Calculations on an O atom (neighbours Ga at 1.92 Å (which has 4 O), Ga at 1.95 Å (5 O), In at 2.19 Å (6 O), Zn at 2.39 Å (4 O); 2.42 Å from the defect) at interstitial H (charge -1; as H on metal; nearest metals Zn at 1.7 Å, Ga at 2.0 Å, In at 2.2 Å, In at 2.3 Å and Zn at 2.9 Å) in a-In–Ga–Zn–O with cation ratio In:Ga:Zn = 2:3:1 with HSE06 ΔSCF on r2SCAN geometries (remark: not checked against measurements; a learned potential made the glass; usually not the lowest form at this charge; without the cell's charged background, about 0.2 eV higher per unit of positive charge) yield a core-electron binding energy shift ΔCEBE of O 1s from the O mean in the defect-free film of -0.24 eV.
With PBEsol ΔSCF on HSE06 geometries, we obtain for an O atom (bonded to 3 Al at 1.76 to 1.83 Å; 2.9 Å from the defect's centre; 3.3 Å into the amorphous Al2O3 from the interface) at an O vacancy with added H (charge +3; 1.6 Å into the amorphous Al2O3 from the interface) in a stack of β-Ga2O3(-201) capped with amorphous Al2O3 (remark: atoms' shifts narrowly missed their lab check; one small model of the interface; the glass has partly ordered; includes a wider rearrangement of the stack; atoms move off their sites; the passivant doesn't stay bonded at the defect; includes this model's interface dipole) a core-level O 1s binding-energy shift relative to the mean line inside the β-Ga2O3 without the defect of 1.07 eV, an initial-state part of the O 1s shift (relative to the mean line inside the β-Ga2O3 without the defect) of -0.05 eV and a final-state (screening) part of the O 1s shift (relative to the mean line inside the β-Ga2O3 without the defect) of 1.12 eV.
Calculations on substitutional magnesium on the silicon site complexed with substitutional gallium on the silicon site in α-quartz silicon dioxide (charge -1, atom: O with 1 O at 1.52 Å, 1 Ga at 1.97 Å and 1 Mg at 1.98 Å, 2.0 Å from the defect) with r2SCAN ΔSCF (remark: such values missed their lab check; less sure, as charge may have moved towards the hole) yield an O 1s XPS chemical shift relative to the defect-free host of -0.05 eV and a final-state contribution to the O 1s core-level shift relative to the perfect crystal of -1.02 eV.
With HSE06 ΔSCF, we obtain for an O atom (bonded to 4 In at 2.08 to 2.31 Å; 2.1 Å from the defect's centre; 3.2 Å into the amorphous In2O3 from the interface) at an O vacancy (charge +2; 1.3 Å into the amorphous In2O3 from the interface) in a stack of non-crystalline HfO2 layer over a non-crystalline In2O3 underlayer (remark: atoms' shifts narrowly missed their lab check; one small model of the interface; includes a wider rearrangement of the stack) an O 1s core-level shift relative to the same atom in the defect-free structure of 1.09 eV.
With r2SCAN ΔSCF, we obtain for substitutional fluorine on the oxygen site complexed with substitutional calcium on the zirconium site in monoclinic zirconium oxide (charge -1, on the O site with 3 Zr at 2.05 to 2.16 Å, atom: O with 2 Zr at 1.96 to 2.07 Å and 1 Ca at 2.20 Å, 2.2 Å from the defect) (remark: such values missed their lab check) an O 1s XPS chemical shift vs. the equivalent site in the defect-free crystal of -0.60 eV, an O 1s core-level shift with respect to the site-averaged pristine bulk value of -0.82 eV, an O 1s initial-state CLS vs. the equivalent site in defect-free bulk of -0.65 eV and a final-state term of the O 1s CLS (referenced to the equivalent site in the defect-free bulk) of 0.05 eV.
With HSE06 ΔSCF on r2SCAN geometries, we obtain for an O atom (neighbours Ga at 1.81 Å (which has 4 O), Zn at 1.99 Å (4 O), In at 2.17 Å (5 O); 2.47 Å from the defect) at an O vacancy (charge +2; the missing O was bonded to 2 In, 1 Ga and 1 Zn; nearest metals Zn at 2.3 Å, In at 2.5 Å, In at 2.7 Å, Ga at 2.9 Å and In at 3.1 Å) in amorphous In-Ga-Zn oxide (In:Ga:Zn = 3:1:1) (remark: not checked against measurements; a learned potential made the glass; without the cell's charged background, about 0.2 eV higher per unit of positive charge) a core-electron binding energy shift ΔCEBE of O 1s from the O mean in the defect-free film of 0.33 eV.
Calculations on an O atom (bonded to 1 Si at 1.71 Å and 3 Hf at 2.26 to 2.33 Å; 2.0 Å into the amorphous HfO2 from the SiO2/HfO2 interface nearest the channel's upper face) in a stack of HfO2/SiO2/strained-Si0.5Ge0.5(001) stack (Si in-plane lattice parameter) with r2SCAN ΔSCF on HSE06 geometries (remark: atoms' shifts narrowly missed their lab check; one small model of the interface; the alloy is an ordered stand-in; a final state kept from drawing electrons into an empty level; includes this model's interface dipole) yield an O 1s binding energy shift with respect to the average peak position within the amorphous SiO2 on the upper surface of the channel of -0.33 eV.
With r2SCAN ΔSCF, we obtain for an O atom (bonded to 1 W at 1.99 Å and 2 Hf at 2.09 to 2.14 Å; 2.2 Å from the defect's centre; 2.1 Å into the monoclinic HfO2(010) from the electrode's outer plane) at an O vacancy (1.8 Å into the monoclinic HfO2(010) from the electrode's outer plane) in a stack of sandwich of m-phase HfO2(010) between tungsten (110) slabs (oxygen content raised by 5.6 atoms per nm²) (remark: atoms' shifts narrowly missed their lab check; one small model of the interface) an O 1s core-level shift relative to the same atom in the defect-free structure of -0.56 eV.